Computed values

Sn2GeTe3 [Immm]
functional: r²SCAN+rVV10
electron occupation of the 5s subshell per tellurium atom: 1.8
DOS-weighted average of E − EF over occupied Te 5s states: -11.81 eV
electron occupation of the 5p subshell per tellurium atom: 4.2
DOS-weighted average of E − EF over occupied Te 5p states: -3.36 eV

Ce3CBi [Pm-3m]
functional: r2SCAN
electron occupation of the 5d subshell per cerium atom: 2.1
electron occupation of the 4f subshell per cerium atom: 1.2
DOS-weighted average of E − EF over occupied Ce 4f states: -0.55 eV
electron occupation of the 2p subshell per carbon atom: 3.0
DOS-weighted average of E − EF over occupied C 2p states: -2.26 eV
electron occupation of the 6s subshell per bismuth atom: 1.6

Hf3Zr3FeAl2 [P-62m]
functional: r2SCAN
electron occupation of the 3p subshell per aluminum atom: 2.4
DOS-weighted average of E − EF over occupied Al 3p states: -2.23 eV

LaZrCo10 [Pmmm]
functional: r2SCAN
electron occupation of the 5d subshell per lanthanum atom: 2.6
DOS-weighted average of E − EF over occupied La 5d states: -2.77 eV
electron occupation of the 4f subshell per lanthanum atom: 0.2
DOS-weighted average of E − EF over occupied La 4f states: -1.81 eV
electron occupation of the 4d subshell per zirconium atom: 3.1
DOS-weighted average of E − EF over occupied Zr 4d states: -2.85 eV

La2 Ni3 Pd1 Sn4 [P-4m2]
functional: r2SCAN
electron occupation of the 4d subshell per palladium atom: 9.3
DOS-weighted average of E − EF over occupied Pd 4d states: -3.35 eV
electron occupation of the 5s subshell per tin atom: 1.4
DOS-weighted average of E − EF over occupied Sn 5s states: -7.68 eV
electron occupation of the 5p subshell per tin atom: 2.8
DOS-weighted average of E − EF over occupied Sn 5p states: -2.84 eV

Cu2 Pd3 Zr2 [C2/m]
functional: r2SCAN
electron occupation of the 4d subshell per zirconium atom: 3.0
DOS-weighted average of E − EF over occupied Zr 4d states: -2.89 eV
electron occupation of the 4d subshell per palladium atom: 9.3
DOS-weighted average of E − EF over occupied Pd 4d states: -3.66 eV
electron occupation of the 3d subshell per copper atom: 9.7
DOS-weighted average of E − EF over occupied Cu 3d states: -3.25 eV

Mo1 Ni6 Sb1 [Pmm2]
functional: r2SCAN
electron occupation of the 4d subshell per molybdenum atom: 5.4
DOS-weighted average of E − EF over occupied Mo 4d states: -3.17 eV
electron occupation of the 3d subshell per nickel atom: 8.9
DOS-weighted average of E − EF over occupied Ni 3d states: -2.13 eV
electron occupation of the 5s subshell per antimony atom: 1.5
DOS-weighted average of E − EF over occupied Sb 5s states: -11.33 eV

LaY2SnC [P4/mmm]
functional: r2SCAN
electron occupation of the 5d subshell per lanthanum atom: 2.2
electron occupation of the 4f subshell per lanthanum atom: 0.2
DOS-weighted average of E − EF over occupied La 4f states: -1.87 eV
electron occupation of the 4d subshell per yttrium atom: 1.9
electron occupation of the 5s subshell per tin atom: 1.4
DOS-weighted average of E − EF over occupied Sn 5s states: -7.49 eV